| Compound | Space group | Case | Method | Remark | ΔE_sub [eV] |
|---|---|---|---|---|---|
| RbNaH2O2 | Pm | Ag atom occupying a Na lattice site, 1-in-6 replacement | DFT (LDA) | doubtful: it includes the strain energy of another functional's geometry | 1.70 |